Computed values

Formula, Symmetry, System, Functional, Remark, Result, observed
bare β-Si3N4(0001), -, "reaction AlMe2* → AlMe* + Me* (further dissociation; following AlMe3 → AlMe2* + Me*; the grafted Al is bonded to three N and one Si of the surface), 1.50 nm² cell", r²SCAN+rVV10, "a ligand had already left the adsorbed group, unlike in the equation; the starting fragment isn't quite the equation's; so low a frequency is only rough", saddle-point imaginary-mode frequency (lower bound) 176 1/cm, -
InAs, F-43m, under a constant hydrostatic pressure of 4 GPa, PBEsol, -, a-axis length 5.963 Å, InAs (F-43m): a = 6.06 Å (unstrained)
"CoCp2 adsorbed on Si(111), with one CH3 on each top Si atom", -, 0.87 intact molecules per nm², HSE06-D3//r²SCAN+rVV10, not checked against measurements, "adsorption energy, defined as E(adsorbate/surface) − E(surface) − E(free adsorbate) -0.39 eV", -
"(111) surface of aluminum, initially bare, with 3.6 bromine atoms added per square nanometer", -, "recoil ejection of AlBr from the surface, single trajectory, recoil energy 2.862 eV, whole AlBr group kicked along the outward surface normal, 6 Al–Al bonds to the surface, group's Al atom 2.35 Å below the topmost atom, 0.83 nm² cell, 0 K", r²SCAN molecular dynamics, -, maximum slab-atom displacement d_max as the AlBr clears the surface 0.28 Å, -